{"formula": "BHf4NO2", "sg": "No. 10", "xc": "MACE-MPA-0 (machine-learned potential)", "enthalpy of mixing ΔH_mix from the R-3m end members Hf2BO and Hf2NO [meV atom⁻¹]": -41.66}
{"formula": "MgSnO2", "sg": "Cm", "xc": "PBE+D3(BJ)", "calculated maximum bandgap in the neighbourhood of the Fermi energy [eV]": 1.966, "calculated E_gap (HOMO-LUMO) [eV]": 1.966}
{"formula": "ordered Mg0.5Zn0.5F2", "sg": "No. 65", "case": "(010) facet, 13.5-Å-thick slab", "xc": "PET-MAD-S 1.6+D3(BJ) (machine-learned potential)", "specific surface energy [J/m²]": 0.82}
{"formula": "Zr2Si3Ge5", "sg": "I-4m2", "xc": "r2SCAN", "enthalpy of formation [eV/atom]": 0.23}
{"formula": "hexagonal SeZn", "case": "(10-10) facet, 10.3-Å-thick slab", "experiment": "SeZn (F-43m): electron affinity 3.9 eV", "xc": "PBE+D3(BJ)", "CBM depth below vacuum [eV]": 3.78}
{"formula": "wurtzite AlN", "case": "(10-10) facet, 13.5-Å-thick slab", "experiment": "bulk AlN (hexagonal, P63mc): band gap 6.0 eV", "xc": "PBEsol", "calculated smallest direct gap [eV]": 2.741}
{"formula": "CoCuNi", "sg": "No. 107", "case": "(110) facet, 3.5-Å-thick slab", "xc": "PBEsol", "work function [eV]": 4.72}
{"formula": "ordered AlP0.75As0.25", "sg": "No. 160", "case": "Se-for-As substitution, 1 of 4 replaced", "xc": "PBE+D3", "remark": "doubtful: it includes the strain energy of another functional's geometry", "ΔE_sub [eV]": 0.20}
{"formula": "ordered Ga0.5Al0.5N", "sg": "No. 166", "case": "(11-20) facet, 4.4-Å-thick slab", "xc": "MACE-MPA-0 (machine-learned potential)", "specific surface energy [J/m²]": 2.09}
{"formula": "Pb2SnS2Se", "sg": "Cm", "case": "(010) surface, 4.3 Å film", "xc": "PBE", "CBM depth below vacuum [eV]": 3.20}
{"formula": "3C-CSi", "case": "(110) facet, slab thickness 4.6 Å, H-passivated", "xc": "PET-MAD-S 1.6+D3(BJ) (machine-learned potential)", "surface energy γ relative to the bulk crystal and gas-phase H2 [J/m²]": 0.262}
{"formula": "Cr", "sg": "No. 229", "case": "(110) facet, 4.0-Å-thick slab", "experiment": "Cr (Im-3m): mean surface energy 2.3 J/m² (solid at melting point)", "xc": "PBEsol", "remark": "doubtful", "specific surface energy [J/m²]": 3.47}
{"formula": "AgP4TiZn3", "sg": "No. 215", "case": "Te-for-P substitution, 1 of 16 replaced", "xc": "PBE", "ΔE_sub [eV]": -0.83}
{"formula": "WMo2", "sg": "Fmmm", "case": "(001) surface, 13.5 Å film", "xc": "PET-OMat-S (machine-learned potential)", "specific surface energy [J/m²]": 2.80}
{"formula": "ordered MgTe0.25Se0.75", "sg": "No. 160", "case": "Br-for-Se substitution (site 1 of 3), (0001) biaxial strain ε∥ = -3% (ordered-cell indexing), 1 of 12 sublattice sites", "xc": "r2SCAN", "remark": "doubtful", "net spin magnetisation per cell [μB]": 0.384, "maximum atom-resolved spin moment [μB]": 0.009}
{"formula": "Pb2W", "sg": "No. 180", "xc": "MACE-MPA-0 (machine-learned potential)", "volume per atom [Å³/atom]": 22.2}